First-principles data

At the DFT-LDA level, Ti2C (I41/amd) shows a D(E) averaged from about 0.4 eV below to about 0.4 eV above EF of 0.545 states/eV per atom.
At the r2SCAN meta-GGA level, Eu₂SO₆ (C2/c) shows a D(E) averaged from about 0.4 eV below to about 0.4 eV above EF of 0.345 states/eV per atom, a spin polarization near EF of 99.96 % and a max. atomic spin moment ms of 6.057 μ_B.
At the HSE06 hybrid DFT level, Cd substituting for Cu (site 5 of 5) in AgCu7 (P2/m) (1 in 28) shows a D(E) averaged from about 0.4 eV below to about 0.4 eV above EF of 0.225 states/eV per atom.
At the HSEsol level, a V_Pt⁰ center (site 3 of 3) in Ga₃Pt₄La₂Si (C222) (30-site supercell) shows a D(E) averaged from about 0.4 eV below to about 0.4 eV above EF of 0.432 states/eV per atom.
According to OFR2, Nb₂SrKO₆ (Cmmm) has a D(E) averaged from about 0.4 eV below to about 0.4 eV above EF of 0.184 states/eV per atom.
At the HSE06 hybrid DFT level, an As_Al center in Al₃Fe₂Si (Fd3̄m) (1 out of 12) shows a D(E) averaged from about 0.4 eV below to about 0.4 eV above EF of 0.245 states/eV per atom.
According to HSE06 hybrid DFT, a neutral Y vacancy in Y3PdNiCuAl3 (P3) (27-atom cell) has a D(E) averaged from about 0.4 eV below to about 0.4 eV above EF of 0.536 states/eV per atom.
At the HSE12s level, an In_Ge center in A15 Mo₃Ge (1 out of 8) (remark: doubtful: the average over energy may be far from the value at the Fermi level itself, and can even change the other way) shows a D(E) averaged from about 0.4 eV below to about 0.4 eV above EF of 0.410 states/eV per atom.
According to r²SCAN+SOC, a Zr_Ca center in SnAuYCa (F4̄3m) (12.5% Zr-doped) has a D(E) averaged from about 0.4 eV below to about 0.4 eV above EF of 0.409 states/eV per atom.
At the r2SCAN meta-GGA level, MnYC₂ (P6₃/mmc) shows a D(E) averaged from about 0.4 eV below to about 0.4 eV above EF of 0.332 states/eV per atom, a spin polarization near EF of 8.46 % and a max. atomic spin moment ms of 2.979 μ_B.
According to r2SCAN meta-GGA, a Si_Sb center (site 3 of 3) in GaBPSb (Cm) (1 out of 6) has a D(E) averaged from about 0.4 eV below to about 0.4 eV above EF of 0.076 states/eV per atom.
At the r2SCAN meta-GGA level, Pd₁₂PtCuVTa (Immm) shows a D(E) averaged from about 0.4 eV below to about 0.4 eV above EF of 0.809 states/eV per atom and an alloy formation enthalpy from the I4/mmm parent compounds V₂CuPtPd₁₂ and Ta₂CuPtPd₁₂ of 1.560 meV atom⁻¹.